Computed values

Formula; Symmetry; Method; Result
n = 2 Ruddlesden–Popper Ti₂Sr₃O₇; -; r2SCAN with the gap of HSE06, with independent particles; "k_film(193 nm) 1.13; film n at 193 nm 1.98"
BiSc3Te2; Immm; r2SCAN+rVV10, with independent particles; "k_film(193 nm) 1.86; film n at 193 nm 1.93"
CuCaN; #131; r2SCAN+rVV10 with the gap of HSE06, with independent particles; "k_film(193 nm) 1.55; film n at 193 nm 1.46"
Ni₄ZrMg; #216; r2SCAN, with independent particles; "k_film(193 nm) 1.77; film n at 193 nm 0.76; thickness for OD 3 at 193 nm 65 nm"
InPt₂Pr₂; #127; r2SCAN, with independent particles; "k_film(193 nm) 2.01; film n at 193 nm 1.37; thickness for OD 3 at 193 nm 55 nm"
Ru₆WSc₅; #65; r2SCAN, with independent particles; "k_film(193 nm) 2.88; film n at 193 nm 1.09; thickness for OD 3 at 193 nm 38 nm"
Ac2TeSe; R-3m; r2SCAN+rVV10, with independent particles; "k_film(193 nm) 2.07; film n at 193 nm 2.21"
CdSnSb2; I-42d; r2SCAN+rVV10, with independent particles; "k_film(193 nm) 2.07; film n at 193 nm 0.84"
Sc4CoRu3; I4/mmm; r2SCAN, with independent particles; "k_film(193 nm) 2.59; film n at 193 nm 0.99"
B2 ScAl; Pm-3m; r2SCAN, with independent particles; "k_film(193 nm) 2.79; film n at 193 nm 1.81"
Ru₄Cu₃LaO₁₂; #204; r2SCAN, with independent particles; "k_film(193 nm) 1.03; film n at 193 nm 2.07"